DFT results

With r2SCAN meta-GGA, we obtain for a rhombohedral Ru₂Co₅(10-11) slab (R-3m) (slab thickness = 11.0 Å) an E_vac − E_F of 4.63 eV.

Calculations on a neutral Al antisite on the Ir site (AlIr) in orthorhombic MoIr₂Al₈ (Immm) (44 atoms per supercell, pure elements as reference) with r2SCAN meta-GGA yield a defect formation energy of 4.44 eV.

Calculations on an orthorhombic RbSrCl₃(001) slab (Pnma) (slab thickness = 11.4 Å) with DFT (PBEsol) yield a surface energy σ of 0.26 J/m^2.

With HSE06 hybrid DFT, we obtain for orthorhombic Ti₂ZnAl₃ (Cmmm) a calculated bandgap of 0.00 eV.

Calculations on tetragonal Sr₂Ag₃GaAl₄ (P-4m2) with r2SCAN meta-GGA yield a density of states within about 0.4 eV of the Fermi energy of 0.427 states/eV per atom.

Calculations on W3MoMn8 (P3m1) with HSE06 hybrid DFT yield a density of states within about 0.4 eV of the Fermi energy of 0.853 states/eV per atom.

With DFT (PBEsol), we obtain for a tetragonal CrPt(101) slab (P4/mmm) (slab thickness = 13.0 Å) (remark: not the ground state; doubtful: the cells may be in different spin or electronic states, so their differences needn't come from the stated change) a magnetization M of 0.08 Bohr magnetons per atom.

Calculations on a neutral In antisite on the Au site (InAu) in cubic AuInSn (F-43m) (24 atoms per supercell, pure elements as reference) with TM (remark: doubtful: it includes the strain energy of another functional's geometry) yield a defect formation energy of 0.89 eV.

With TM, we obtain for cubic TiFe₂Al (Fm-3m) a density of states within about 0.2 eV of the Fermi energy of 0.876 states/eV per atom, an average v_F of 2.121 10⁵ m/s, a spin polarization near the Fermi level of -80.41 % and a largest atomic spin magnetic moment of 0.589 Bohr magnetons.

Calculations on a tetragonal PdTeI(001) slab (P4₂/mmc) (slab thickness = 8.4 Å) with SevenNet-0 (machine-learned potential) yield a surface energy σ of 0.04 J/m^2.

Calculations on a neutral vacant Cu site (VCu) in rhombohedral Cu₂Cr₃SbS₈ (R-3m) (28-atom simulation cell) with PBEsol+DMFT yield a largest screened d-shell local moment in the paramagnetic phase of 3.069 Bohr magnetons and a largest instantaneous d-shell magnetic moment of 3.305 Bohr magnetons.

Calculations on a monoclinic Ru₂Ir₃Co₂(100) slab (C2/m) (slab thickness = 8.7 Å) with vdW-DF-cx yield a magnetization M of 0.43 Bohr magnetons per atom.

Calculations on an orthorhombic La₂IrPd(010) slab (Amm2) (slab thickness = 3.9 Å) with mBEEF (remark: doubtful: it includes the strain energy of another functional's geometry) yield a surface energy σ of 0.81 J/m^2.

With B3LYP, we obtain for triclinic Ge₇Si₇C₂ (P1) (remark: doubtful) a calculated widest gap in the density of states around E_F of 0.409 eV and a calculated energy of the lowest unoccupied state relative to the highest occupied state of 0.409 eV.

Calculations on an orthorhombic GaB₂P₃(100) slab (Imm2) (slab thickness = 8.4 Å) with N12 (remark: doubtful: it includes the strain energy of another functional's geometry) yield a surface energy σ of 1.11 J/m^2.

With HSE06 hybrid DFT, we obtain for orthorhombic NaIn₂I₃ (Immm) a ΔH_f of -0.86 eV per atom.

With HSE06 hybrid DFT, we obtain for a tetragonal Cr₃Rh₄(100) slab (I4/mmm) (slab thickness = 3.9 Å) a calculated bandgap of 0.00 eV.

Calculations on a neutral vacant Mn site (VMn) in tetragonal ScMnPt₂ (P4/mmm) (32-atom simulation cell) with r2SCAN meta-GGA yield a density of states within about 0.4 eV of the Fermi energy of 0.330 states/eV per atom, a spin polarization near the Fermi level of -50.86 %, a net spin magnetisation per cell of 28.43 Bohr magnetons and a largest atomic spin magnetic moment of 4.161 Bohr magnetons.

With PET-OMat-S (machine-learned potential), we obtain for tetragonal HfZrPt₁₂Ag₂ (I4/mmm) a G_VRH of 72.14 GPa, an E_VRH of 193.6 GPa, a highest Γ-point phonon frequency of the simulation cell of 185.6 1/cm, an enthalpy of mixing ΔH_mix from the Cmmm end members HfPt₆Ag and ZrPt₆Ag of 0.175 meV/atom, a Poisson's ratio (Voigt–Reuss–Hill average) of 0.342 and a speed of sound (longitudinal, polycrystalline) of 4.075 km s⁻¹.

Calculations on the (110) surface of ZrNb3C2N2 (P4/mmm) (11.1 Å film) with SG4 (remark: doubtful) yield a density of states within about 0.2 eV of the Fermi energy of 0.353 states/eV per atom.

Calculations on the (110) surface of MoPt (Pmma) (8.1 Å film) with DFT (PBEsol) yield a density of states within about 0.2 eV of the Fermi energy of 0.957 states/eV per atom.

With HSE06 hybrid DFT, we obtain for a tetragonal CaMnNiP₂(100) slab (I-4m2) (slab thickness = 7.5 Å) a magnetization M of 0.72 Bohr magnetons per atom.

Calculations on an orthorhombic Ti₅WGe₂Si₂(010) slab (Cmmm) (slab thickness = 6.5 Å) with HISS yield a density of states within about 0.2 eV of the Fermi energy of 0.437 states/eV per atom.

Calculations on Mn3Sn2 (R-3m) with PBEsol+DMFT (remark: not the ground state) yield a calculated bandgap of 0.00 eV.

With DFT (PBEsol), we obtain for a neutral vacant Mg site (Va_Mg) in monoclinic MgVSiO₅ (Cc) (32-atom simulation cell) a net spin magnetisation per cell of 2 Bohr magnetons and a largest atomic spin magnetic moment of 0.626 Bohr magnetons.

Calculations on Nb2Ir9Rh (P4/mmm) with vdW-DF3-opt1 yield a density of states within about 0.4 eV of the Fermi energy of 0.813 states/eV per atom.

Calculations on a film, in (101) orientation, of TaRu₅Si₄ (thickness t ≈ 9 Å (ordered-cell indices)) with MS1 yield an E_vac − E_F of 4.58 eV.

With DFT (PBEsol), we obtain for monoclinic Ti₂NbC (C2/m) a V/N of 13.9 A^3/atom.

Calculations on a neutral Ga antisite on the Ag site (GaAg) in tetragonal BaMg₂AgGa (I4mm) (25 atoms per supercell, pure elements as reference) with MS-B86bl (remark: doubtful: it includes the strain energy of another functional's geometry) yield a defect formation energy of -0.38 eV.

Calculations on Sb incorporated on the Si sublattice (SbSi) (site 2 of 3) in orthorhombic Ca₂Pt₃PdSi₄ (C222) (substitution level 1/12) with r2SCAN meta-GGA yield a ΔE_sub of 1.09 eV.

With PBEsol+D3(BJ), we obtain for monoclinic Al₂Ga₂Se₃S₂ (Cm) a density of states within about 0.4 eV of the Fermi energy of 0.211 states/eV per atom.

With r2SCAN meta-GGA, we obtain for a monoclinic Y₃Cu₄Si₂(001) slab (C2/m) (slab thickness = 15.3 Å) (remark: doubtful: the cells may differ in a second way, such as a distortion that only some of them made, so their differences needn't come from the stated change) a surface energy σ of 1.22 J/m^2.